BaOTe (space group P4/nmm), non-spin-polarized
functional: DFT-r2SCAN
volume: 27 Å³ per atom

BaSm2Te4 (space group Pnma)
functional: DFT-r2SCAN
remark: 4f moments left out
total magnetic moment per atom: 0.0 μB/atom

Ba4LaO5 (space group I4), neutral oxygen vacancy (VO)
functional: r2SCAN+rVV10
net magnetic moment of the vacancy supercell relative to the pristine supercell: 0.00 Bohr magnetons

Mg2ZnSe2S (space group Cmc21)
functional: r2SCAN+rVV10
ΔH_f: -1.3 eV per atom

HfMoO4 (space group C2/m)
functional: r2SCAN+U
maximum local magnetic moment: 1.15 Bohr magnetons
magnetic polarization J: 0.00 T
min(E_non-FM) − E_FM: -4 meV per magnetic atom

high-temperature BaSiO3
functional: DFT-HSE06
theoretical minimum direct band gap: 6.48 eV
theoretical E_g^SOC: 6.34 eV
calculated density: 4.38 g/cm^3
formation energy ΔE_cp relative to the most competing phases: 23 meV atom⁻¹
experiment: density 4.4 g/cm³ (given as specific gravity)

Ni27Si36N (space group Cm), no spin
functional: DFT-r2SCAN
calculated density: 5.36 g/cm^3
cohesive energy per atom: 5.03 eV per atom
DOS at the Fermi level: 0.271 per eV per atom

Cu3Ta7O19 (space group P63/m), (0001) surface, on: anion
functional: DFT-r2SCAN
ΔE_H* (anion site): -0.13 eV

Zr5Si3B (space group P6_3/mcm), (21-31) surface
functional: DFT-r2SCAN
E_surf: 2.1 J/m2

Y2FeCrO6 (space group P2_1/c), neutral oxygen vacancy (VO), μ_O at the O-rich limit
functional: r2SCAN+U
formation energy: 5.2 eV

delafossite CuFeO2
functional: a learned potential, on slabs that it relaxed and DFT didn't
Wulff-averaged surface energy from slabs optimized by a machine learning interatomic potential without DFT relaxation: 0.97 J/m2
area fraction of the dominant facet family in the Wulff shape (MLIP-relaxed slabs, no DFT relaxation): 88 %
Wulff shape flatness (MLIP-relaxed slabs, no DFT relaxation): 1
Wulff shape elongation (MLIP-relaxed slabs, no DFT relaxation): 1.858
equilibrium morphology sphericity (slabs optimised by ML potential, not by DFT): 0.81

NdPdSn (space group Pnma)
functional: DFT-r2SCAN
calculated density: 8.70 g/cm^3
formation energy ΔE_cp relative to the most competing phases: -75 meV atom⁻¹
DOS at the Fermi level: 0.61 per eV per atom

wurtsalt ZnZrN2
functional: DFT-r2SCAN
remark: no self-trapped carrier was found
E_ST(h⁺): 0.00 eV

LiMg3Rh2 (space group P-3m1), (10-14) surface
functional: DFT-r2SCAN
WF: 3.9 eV

AgCuGeTe3 (space group P2_1/m), (101) surface
functional: the study of adsorption in HSE06 (starting from r2SCAN+rVV10's structures)
adsorption energy E_ads of H at the HSE06 level: 0.13 eV
energy of adsorption of CO from the Heyd–Scuseria–Ernzerhof (HSE06) functional: -0.16 eV
HSE06-calculated ΔE_H* − ΔE_CO*: 0.29 eV

MgVO2 (space group I4_1/amd)
functional: r2SCAN+U
bulk modulus K: 177 GPa